DFT results

Within WC, a (1 0 1)-oriented tetragonal MoRh3Zn2 surface (space group P4/mmm) (t_film = 10.9 Å) is found to have a work function of 4.35 eV. Te replacing Se (Te_Se) (site 2 of 2) in orthorhombic SSe (space group P212121) (substitution level 1/16) was studied in HSE06+D3(BJ) (remark: doubtful: it includes the strain energy of another functional's geometry), where its substitution energy E_sub equals 0.13 eV. Within PBEsol+DMFT, hexagonal Se2V (space group P-6m2) is found to have a long-time d-shell moment in the paramagnet (maximum over sites) of 0.658 μ_B and a largest unscreened (instantaneous) d-shell local moment of 1.900 μ_B. A neutral Al-on-Bi antisite in Hf3Zr3AlBi2 (space group P-62m) (27-atom cell) was studied in PBEsol, where its near-Fermi-level density of states (DOS, window half-width ≈ 0.4 eV) equals 0.592 states/eV per atom.